Crystal & Symmetry & Method & Remark & Magnetic moment [μB per atom] \\
\hline
TcMg2Sc3 & Cmmm & DFT-r2SCAN & - & 0.00 \\
Sc4AsSe2 & Cmcm & DFT-r2SCAN & - & 0.00 \\
PaLi3O4 & I4/mmm & DFT-HSE06 & - & 0.00 \\
Er2Ni12As7 & P-6 & DFT-r2SCAN & 4f moments left out & 0.00 \\
Ni5GeO10B2 & Pnma & r2SCAN+U & - & 0.00 \\
Pd2Sc7Te2 & Imm2 & revTPSS & - & 0.00 \\
MgMoO4·H2O & P-1 & DFT-r2SCAN & - & 0.00 \\
brannerite-type zinc metavanadate & - & DFT-r2SCAN & - & 0.00 \\
La2N2S & C2/m & DFT-r2SCAN & - & 0.00 \\
cubic potassium hexachlorotellurate & - & r2SCAN+rVV10 & - & 0.00 \\
GaCoHf4 & P4/mcc & DFT-PBEsol & - & 0.00 \\
ordered Mg0.5Hg0.5Se & I-42d & r2SCAN+rVV10 & - & 0.00 \\